{"formula": "Ba4Pt2ZnCuSb4", "sg": "Imm2, No. 44", "xc": "DFT (r2SCAN)", "remark": "doubtful: the cell and its end members may not have kept one structure", "mixing energy relative to Ba2PtCuSb2 and Ba2PtZnSb2 in the P-6m2 structure [meV/atom]": -29.75}